DFT results

[PET-MAD-S 1.6 (machine-learned potential)] HfV₃In₂C₂ (space group P3m1, trigonal): shear modulus (Hill average) = 87.10 GPa, Young's modulus (Hill average) = 213.8 GPa, elastic constant C11 = 246.9 GPa, elastic constant C12 = 74.02 GPa, elastic constant C13 = 75.03 GPa, elastic constant C33 = 235.2 GPa
[PET-MAD-S 1.6 (machine-learned potential)] NbMo3W2CN5 (space group Pm): shear modulus (Hill average) = 129.4 GPa, Young's modulus (Hill average) = 336.8 GPa, highest zone-centre vibration of the computed cell = 569.1 cm⁻¹, energy of mixing from NbW5CN5 and NbMo5CN5 in the Pm structure = -7.139 meV/atom, Poisson's ratio (Hill average) = 0.301, longitudinal speed of sound in a polycrystal = 6.389 km/s
[PET-OMat-S (machine-learned potential)] AuCu2Zn (space group Pmmm): shear modulus (Hill average) = 32.33 GPa, Young's modulus (Hill average) = 89.34 GPa, Poisson's ratio (Hill average) = 0.382, longitudinal speed of sound in a polycrystal = 3.823 km/s, transverse speed of sound in a polycrystal = 1.672 km/s, elastic Debye temperature = 233.3 K
[rigid-ion Morse (force field)] Mg₂GeSi₂O₈ (space group C2/m, monoclinic): shear modulus (Hill average) = 82.84 GPa, Young's modulus (Hill average) = 206.9 GPa, highest zone-centre vibration of the computed cell = 945.3 cm⁻¹, Poisson's ratio (Hill average) = 0.249, longitudinal speed of sound in a polycrystal = 8.150 km/s, transverse speed of sound in a polycrystal = 4.713 km/s
[HSE06 hybrid DFT] Ba3YHf2O9 (space group P-3m1): shear modulus (Hill average) = 78.98 GPa, Young's modulus (Hill average) = 199.8 GPa, elastic constant C11 = 242.3 GPa, elastic constant C12 = 85.48 GPa, elastic constant C13 = 98.22 GPa, elastic constant C33 = 228.4 GPa
[PET-OMAD-S (machine-learned potential)] IrPTe (space group Pca2₁, orthorhombic): shear modulus (Hill average) = 97.50 GPa, Young's modulus (Hill average) = 242.4 GPa, Poisson's ratio (Hill average) = 0.243, longitudinal speed of sound in a polycrystal = 5.219 km/s, transverse speed of sound in a polycrystal = 3.040 km/s, elastic Debye temperature = 380.3 K
[PET-OMat-S (machine-learned potential)] MgLa3Al2 (space group P-3m1): shear modulus (Hill average) = 25.63 GPa, Young's modulus (Hill average) = 63.79 GPa, elastic constant C11 = 87.19 GPa, elastic constant C12 = 24.84 GPa, elastic constant C13 = 13.50 GPa, elastic constant C33 = 96.54 GPa
[GGA-PBEsol] InGaAs₂ (space group Cmmm, orthorhombic): shear modulus (Hill average) = 21.81 GPa, Young's modulus (Hill average) = 57.68 GPa, Poisson's ratio (Hill average) = 0.322, Vickers hardness (empirical estimate) = 3.294 GPa, longitudinal speed of sound in a polycrystal = 4.002 km/s, transverse speed of sound in a polycrystal = 2.049 km/s